Calculated properties

Q: What does HSE06 give for Al on C's site in 4H-SiC (P63mc) (on the quasi-cubic site of C, net spin 1 μB at charge +2 and 2 μB at charge +1, in a metastable form at charge +1) (remark: the same atoms are lower as another defect; the spin is unsure)?
A: The mass-weighted structural difference ΔQ = (Σ mi ΔR_i²)^½ between charge states +2 and +1 is 4.07 amu^½ Å and the ΔR_max between charge states +2 and +1 is 0.54 Å.

Task: estimate the ωB97X-D3(BJ) result for the gas-phase reaction Mo(MeCp)(CO)(NO) + SiH3NHSiH3 → MoH(N(SiH3)2)(MeCp)(CO)(NO) (second reactant: a molecular model of an imide bridge; surface modeled: silicon nitride).
Answer: activation entropy at 298 K and 1 bar relative to the separated reactants on the singlet surface -200.0 J/(mol K) and change in zero-point energy on going from the free reactants to the singlet transition state -4.8 kJ mol⁻¹

Task: estimate the PBEsol on HSE06 geometries result for the (Cl_{i} + Se_{Si}) complex in diamond cubic Si (charge 0, spin 1/2, about Cs symmetry, nucleus: Si with 1 Cl at 2.06 Å and 3 Si at 2.32 to 2.33 Å, 4.76 Å from the atom with the most spin) (remark: probably depends on the cell's size; sensitive to the k-mesh).
Answer: ∫(ρ↑ − ρ↓) dV over the atom's Voronoi cell 0.017 electrons

Task: estimate the HSE06 ΔSCF on r2SCAN geometries result for the O atom (of those within 4 Å) whose 1s level changes most at an O vacancy (charge 0) in amorphous In-Ga oxide (In:Ga = 1:5) (remark: not checked against measurements; a learned potential made the glass; some sites include a lasting rearrangement of the glass).
Answer: mean O 1s binding-energy shift of the 11 sites coordinated by 1 In and 2 Ga, referenced to the mean for O in the defect-free film -0.23 eV

Q: What does a mean-field microkinetic model on r2SCAN+rVV10//rev-vdW-DF2 (worse than guessing on published processes) give for Ru-on-Ru(10-11) thermal ALD (precursor: Ru(ethylbenzene)(1,3-butadiene), reactant: O2) (doses: 10 Pa for 2 s then 100 Pa for 10 s, with 5 s purges, PhEt: ethylbenzene) (remark: this model missed its lab check; the precursor already loosens a ligand as it lands; the model has no sink for the precursor's carbon, so any that stays limits growth; saturation is unsure, as dense layers rebuild the surface; no growth of Ru, with solid RuO2 favoured; that may be false, as this functional puts deposition too far uphill)?
A: The net per-cycle Ru growth at 100 °C is 0.00 atoms/nm².

Q: What does r2SCAN with semicore states give for an O atom (bonded to 2 Ga and 1 Zn at 1.82 to 2.02 Å) in a-InGaZnO (In:Ga:Zn = 1:4:1) (quenched structure 7, no defects) (remark: such values missed their lab check; a learned potential made the glass)?
A: The electric quadrupole coupling constant C_Q of the O-17 nucleus is 6.29 MHz.

Q: What does harmonic transition-state theory on RPBE//rev-vdW-DF2 give for O2* → 2 O* on acac-precovered Ir(111) (3.1 acac/nm²) (1.61 nm² cell, acac: acetylacetonate) (remark: the layer rearranges into a lower form than its reference; the layer has a lower arrangement that the search missed; counts from the reactant's rearranged layer; the search may have missed a lower arrangement of the layer)?
A: The log₁₀(k_−1/s⁻¹), reverse step, per site with θ = 1 for each reacting adsorbate, T = 300 °C is -6.4.

Q: What does ωB97X-D3(BJ) give for gaseous BI(CH3)2?
A: The permanent electric dipole moment (μ) is 2.05 D.